AlAsCl7Li (No. 186) | r2SCAN+D4 | formation energy -1.48 eV per atom